DFT results

GeSnS4 (I-4) by LDA (remark: doubtful: it relaxed to a cell whose proportions differ from the given one's by over 8%) → hole mass (harmonic mean over directions) 0.466 m_e
Hf3 O8 Zr1 (C222), (010) in-plane biaxial strain of +2% by PBEsol (remark: doubtful) → hole mass (harmonic mean over directions) 1.671 m_e, energy relative to the unstrained cell 9.632 meV/atom
marcasite-type FeP$_{2}$ by PBEsol (remark: doubtful) → hole mass (harmonic mean over directions) 3.225 m_e
O6 Si1 Sn1 Zn2 (R3), (0001) in-plane biaxial strain of -2.4% by PBE (remark: doubtful) → hole mass (harmonic mean over directions) 1.785 m_e
O4 Ti1 Zr1 (Pmmn) by LDA (remark: doubtful) → hole mass (harmonic mean over directions) 1.032 m_e
wurtzite AlN (P63mc), at 9 GPa by PBEsol → hole mass (harmonic mean over directions) 0.657 m_e
C8 Si5 Zr3 (P3m1), +1% axial strain in the [0001] direction by LDA → hole mass (harmonic mean over directions) 0.341 m_e
Ba1 O6 Sr1 Ti2 (R3m) by PBEsol (remark: doubtful) → hole mass (harmonic mean over directions) 1.301 m_e